Calculated properties

At the r2SCAN level, BaZn$_{2}$(PO$_{4}$)$_{2}$ [#148] shows a heat of formation of -2.48 eV/atom.
At the r2SCAN level, Mg$_{2}$Rh$_{3}$Al$_{9}$ intermetallic [#15] shows a number of electrons in occupied 4d states per Rh atom of 8.6, a mean energy of the filled rhodium 4d states measured from the Fermi level of -3.25 eV, a number of electrons in occupied 3p states per Al atom of 2.3 and a mean energy of the filled aluminum 3p states measured from the Fermi level of -3.78 eV.